Task: estimate the PBE0-D3(BJ) result for gaseous MgCl(NHMe).
Answer: Mg-L bond length (L bound through Cl) 2.183 Å, Mg-L bond length (L bound through N) 1.878 Å, q_IAO of the central Mg 1.61 e and net atomic charge of the central magnesium atom by Bader partitioning 1.69 e

Task: estimate the ωB97X-D3(BJ) result for gaseous MgCl(OH) (name: chloro(hydroxo)magnesium).
Answer: distance between Mg and Cl 2.176 Å, distance between Mg and O 1.753 Å and Cl–Mg–O angle 180 °

Task: estimate the ωB97X-D3(BJ) result for gaseous MgClI (name: chloroiodomagnesium).
Answer: distance between Mg and Cl 2.170 Å, distance between Mg and I 2.500 Å and Cl–Mg–I angle 180 °

Task: estimate the ωB97X-D3(BJ) result for gaseous MgCl⁻ (singlet, anion of: magnesium monochloride).
Answer: distance between Mg and Cl 2.375 Å

Task: estimate the PBE0-D3(BJ) result for gaseous MgCl(OtBu).
Answer: Mg-L bond length (L bound through Cl) 2.176 Å, Mg-L bond length (L bound through O) 1.751 Å, q_IAO of the central Mg 1.68 e and net atomic charge of the central magnesium atom by Bader partitioning 1.73 e

Task: estimate the PBE0-D3(BJ) result for gaseous MgCl(NEt2).
Answer: Mg-L bond length (L bound through Cl) 2.187 Å, Mg-L bond length (L bound through N) 1.894 Å, q_IAO of the central Mg 1.59 e and net atomic charge of the central magnesium atom by Bader partitioning 1.68 e

Q: What does ωB97X-D3(BJ) give for gaseous MgCl(OtBu)⁻ (doublet, anion of: (tert-butoxo)chloromagnesium)?
A: The distance between Mg and Cl is 2.326 Å, the distance between Mg and O is 1.867 Å and the Cl–Mg–O angle is 117 °.

Task: estimate the ωB97X-D3(BJ) result for gaseous MgCl(OiPr) (name: chloro(isopropoxo)magnesium).
Answer: distance between Mg and Cl 2.177 Å, distance between Mg and O 1.755 Å and Cl–Mg–O angle 179 °